atomic N adsorbed on fluorinated α-Al2O3(1-102), with 8.2 terminal F and 8.2 bridging F per nm², θ = 0.82 nm⁻² by r2SCAN+rVV10 (remark: the surface is metastable, as it has a lower form) → minimum non-bonding separation of adsorbate N from surface F 2.95 Å